{"compound": "Ta2NbWSi8", "space_group": "P2/m", "system": "Hf substituting for Ta (site 2 of 2), 1 in 8", "method": "DFT (PBEsol)", "ΔE_sub [eV]": 0.4}
{"compound": "FeRh5Ga4", "space_group": "P4/mmm", "method": "hybrid DFT (HSE06)", "electronic DOS in a window of about ±0.2 eV centered on the Fermi energy [states/eV per atom]": 0.260, "spin polarization P close to the Fermi level [%]": -17.63, "maximum local spin moment [μB]": 3.701}
{"compound": "ZrTaTiWC4", "space_group": "#8", "method": "BEEF-vdW", "electronic DOS in a window of about ±0.4 eV centered on the Fermi energy [states/eV per atom]": 0.359, "excess enthalpy over a mechanical mixture of C2/m ZrTi2WC4 and C2/m ZrTa2WC4 [meV per atom]": -13.47}
{"compound": "Cr4AgZnSe8", "space_group": "#119", "method": "BEEF-vdW", "electronic DOS in a window of about ±0.4 eV centered on the Fermi energy [states/eV per atom]": 0.328, "spin polarization P close to the Fermi level [%]": 66.79, "maximum local spin moment [μB]": 2.965}
{"compound": "Zn8SSe7", "space_group": "P3m1", "system": "neutral Se vacancy (site 1 of 7), 48-atom cell", "method": "r2SCANh", "calculated largest eigenvalue gap in the neighborhood of the Fermi level [eV]": 2.376, "calculated gap between the highest occupied and lowest unoccupied levels [eV]": 2.376}
{"compound": "Ta4RhCo", "space_group": "#124", "system": "Al at the Co position (Al_Co), 1-in-4 replacement", "method": "r2SCAN+rVV10", "electronic DOS in a window of about ±0.4 eV centered on the Fermi energy [states/eV per atom]": 0.813}
{"compound": "SrPdZnGa", "space_group": "R3m", "system": "neutral Pd vacancy, 32-atom cell", "method": "DFT (PBEsol)", "electronic DOS in a window of about ±0.4 eV centered on the Fermi energy [states/eV per atom]": 0.505}
{"compound": "SrIn6Ga2", "space_group": "P4/mmm", "system": "Zn substituting for Ga, 1 in 8", "method": "vdW-DF2", "electronic DOS in a window of about ±0.4 eV centered on the Fermi energy [states/eV per atom]": 0.460}
{"compound": "NaBC", "space_group": "P-6m2", "method": "hybrid DFT (HSE06)", "elastic stiffness constant C44 [GPa]": 48.67, "Poisson's ratio from the Hill-averaged bulk and shear moduli": 0.186, "longitudinal wave speed cL in a polycrystal [km s⁻¹]": 10.53, "polycrystalline transverse sound velocity [km s⁻¹]": 6.545, "θD^el [K]": 1016}
{"compound": "PdPS", "space_group": "P213", "system": "(001) surface, 5.8 Å film", "method": "hybrid DFT (HSE06)", "electronic DOS in a window of about ±0.2 eV centered on the Fermi energy [states/eV per atom]": 0.197}
{"compound": "Sc7InN8", "space_group": "Pmmm", "system": "Si substituting for N (site 2 of 5), 1 in 16", "method": "DFT (PBEsol)", "calculated gap between the highest occupied and lowest unoccupied levels [eV]": 0.000}
{"compound": "ZrScIr3In2", "space_group": "#6", "method": "HISS", "calculated electronic band gap [eV]": 0.0}
{"compound": "GaBiO4", "space_group": "Cmmm", "method": "MACE-MPA-0 (machine-learned potential)", "lowest optical phonon frequency at Γ (imaginary shown as negative) [cm^-1]": 116.2}
{"compound": "InF3", "space_group": "R-3c", "system": "Pb substituting for In, under -1.5% of biaxial strain in the (0001) plane, 1 in 8", "experiment": "undoped InF3 (R-3c): band gap 8.2 eV", "method": "HSE06@PBE", "calculated largest eigenvalue gap in the neighborhood of the Fermi level [eV]": 3.191, "calculated gap between the highest occupied and lowest unoccupied levels [eV]": 1.127, "total spin moment per cell [μB]": 1, "maximum local spin moment [μB]": 0.297}
{"compound": "PtSnS", "space_group": "Pca21", "method": "SevenNet-0 (machine-learned potential)", "mean atomic volume [Å³ per atom]": 20}
{"compound": "Ga2GeO5", "space_group": "Pnnm", "system": "Cd substituting for Ga (6-fold site), 1 in 8", "method": "DFT (r2SCAN)", "remark": "doubtful", "total spin moment per cell [μB]": 0.500, "maximum local spin moment [μB]": 0.131}
{"compound": "HfZrGa2", "space_group": "I-4m2", "method": "DFT (PBEsol)", "ΔHf [eV per atom]": -0.6}
{"compound": "Te", "space_group": "Pm-3m", "system": "(110) surface, 11.1 Å film", "experiment": "bulk Te (trigonal): band gap 0.33 eV (300 K, direct)", "method": "hybrid DFT (HSE06)", "calculated electronic band gap [eV]": 0.0}
{"compound": "BaHOBr", "space_group": "#62", "method": "hybrid DFT (HSE06)", "calculated largest eigenvalue gap in the neighborhood of the Fermi level [eV]": 5.687, "calculated gap between the highest occupied and lowest unoccupied levels [eV]": 5.687}
{"compound": "BaPtGe3", "space_group": "I4mm", "method": "SCAN+rVV10", "electronic DOS in a window of about ±0.4 eV centered on the Fermi energy [states/eV per atom]": 0.327}
{"compound": "(100) Mo5Ag surface", "space_group": "#10", "system": "10.7 Å thick film", "method": "HISS", "work function [eV]": 3.8}
{"compound": "SnPtS4", "space_group": "C2/m", "method": "hybrid DFT (HSE06)", "median ħω of optical transitions [eV]": 4.370}
{"compound": "CoNiAs", "space_group": "#216", "system": "Cu at the Co position (Cu_Co), 1-in-8 replacement", "method": "r2SCAN+rVV10", "remark": "doubtful", "electronic DOS in a window of about ±0.4 eV centered on the Fermi energy [states/eV per atom]": 0.548, "spin polarization P close to the Fermi level [%]": 26.80, "total spin moment per cell [μB]": 5.131, "maximum local spin moment [μB]": 1.128}
{"compound": "La2Zn6SiGe", "space_group": "#38", "method": "N12", "electronic DOS in a window of about ±0.4 eV centered on the Fermi energy [states/eV per atom]": 0.301}